Calculated properties

compound  symmetry  case  functional  result
tetragonal MoAl  P4/nmm  -  HISS  density of states within about 0.4 eV of the Fermi energy 0.325 states/eV per atom; polycrystalline shear modulus in the Voigt-Reuss-Hill approximation 127.3 GPa; aggregate Young's modulus Y (VRH) 313.0 GPa; C11 356.7 GPa; C12 96.34 GPa; C13 134.0 GPa
(100) tetragonal CeIr<sub>2</sub>Sn<sub>2</sub> surface  P4/nmm  4.4 Å thin film  DFT (PBEsol)  work function Φ 3.79 eV